DFT results

r2SCAN meta-GGA run on IrSnY (space group Pnma) finished: elastic stiffness constant C44 = 55.4 GPa, elastic stiffness constant C55 = 17.6 GPa, elastic stiffness constant C66 = 39.5 GPa
r2SCAN meta-GGA run on CrIr2W (space group Pmm2) finished: elastic stiffness constant C11 = 612 GPa, elastic stiffness constant C12 = 145 GPa, elastic stiffness constant C13 = 159 GPa, elastic stiffness constant C22 = 543 GPa, elastic stiffness constant C23 = 181 GPa, elastic stiffness constant C33 = 539 GPa
r2SCAN meta-GGA run on Ta4Nb5Rh (space group P4/mmm) finished: elastic stiffness constant C11 = 261 GPa, elastic stiffness constant C12 = 183 GPa, elastic stiffness constant C13 = 157 GPa, elastic stiffness constant C33 = 270 GPa, elastic stiffness constant C44 = 44.0 GPa, elastic stiffness constant C66 = 51.3 GPa
r2SCAN meta-GGA run on Nb4Ni5Sn5 (space group I-4) finished: elastic stiffness constant C16 = 1.2 GPa
r2SCAN+rVV10 run on C8H12Br4 (space group P2_1/c) finished: elastic stiffness constant C46 = -1.6 GPa
r2SCAN meta-GGA run on La2NiAg (space group P21/m) finished: elastic stiffness constant C46 = 4.5 GPa
r2SCAN+rVV10 run on AsInS4 (space group I-4) finished: elastic stiffness constant C11 = 37.2 GPa, elastic stiffness constant C12 = 7.6 GPa, elastic stiffness constant C13 = 23.3 GPa, elastic stiffness constant C33 = 35.7 GPa, elastic stiffness constant C44 = 21.3 GPa, elastic stiffness constant C66 = 12.4 GPa
r2SCAN meta-GGA run on NiScZn11 (space group C2/m) finished: elastic stiffness constant C46 = -0.4 GPa
r2SCAN meta-GGA run on cubic perovskite barium titanium oxide finished: elastic stiffness constant C11 = 316 GPa, elastic stiffness constant C12 = 114 GPa, elastic stiffness constant C44 = 133 GPa; vs experimental value: C11 = 214 GPa (cubic), C12 = 140 GPa (cubic), C44 = 108 GPa (cubic, single crystal, paraelectric phase)
r2SCAN+rVV10 run on C3H6KNO5 (space group P2_1/c) finished: elastic stiffness constant C44 = 13.2 GPa, elastic stiffness constant C55 = 11.0 GPa, elastic stiffness constant C66 = 10.9 GPa, elastic stiffness constant C15 = 2.2 GPa, elastic stiffness constant C25 = -1.7 GPa, elastic stiffness constant C35 = 2.7 GPa
r2SCAN meta-GGA run on Ag2BaSi2 (space group I4/mmm) finished: elastic stiffness constant C11 = 115 GPa, elastic stiffness constant C12 = 38.6 GPa, elastic stiffness constant C13 = 52.4 GPa, elastic stiffness constant C33 = 118 GPa, elastic stiffness constant C44 = 52.0 GPa, elastic stiffness constant C66 = 35.8 GPa
r2SCAN meta-GGA run on Ca2Sr13 (space group P-1) finished: elastic stiffness constant C44 = 4.8 GPa, elastic stiffness constant C55 = 6.9 GPa, elastic stiffness constant C66 = 4.6 GPa, elastic stiffness constant C14 = -0.1 GPa, elastic stiffness constant C15 = 0.1 GPa, elastic stiffness constant C16 = -3.2 GPa
r2SCAN meta-GGA run on RhRuY4 (space group C2/c) finished: elastic stiffness constant C11 = 96.4 GPa, elastic stiffness constant C12 = 39.4 GPa, elastic stiffness constant C13 = 46.1 GPa, elastic stiffness constant C22 = 106 GPa, elastic stiffness constant C23 = 38.6 GPa, elastic stiffness constant C33 = 114 GPa
r2SCAN meta-GGA run on In2SnSr8 (space group C2/m) finished: elastic stiffness constant C44 = 19.4 GPa, elastic stiffness constant C55 = 7.6 GPa, elastic stiffness constant C66 = 17.6 GPa, elastic stiffness constant C15 = -5.5 GPa, elastic stiffness constant C25 = 0.2 GPa, elastic stiffness constant C35 = -0.8 GPa
r2SCAN meta-GGA run on clinopyroxene zinc metasilicate finished: elastic stiffness constant C11 = 126 GPa, elastic stiffness constant C12 = 44.7 GPa, elastic stiffness constant C13 = 63.5 GPa, elastic stiffness constant C22 = 122 GPa, elastic stiffness constant C23 = 92.4 GPa, elastic stiffness constant C33 = 298 GPa
r2SCAN+rVV10 run on tetradymite-type Bi2Te2Se (space group R-3m) finished: elastic stiffness constant C11 = 75.6 GPa, elastic stiffness constant C12 = 19.5 GPa, elastic stiffness constant C13 = 17.6 GPa, elastic stiffness constant C33 = 31.9 GPa, elastic stiffness constant C44 = 16.5 GPa, elastic stiffness constant C14 = -8.7 GPa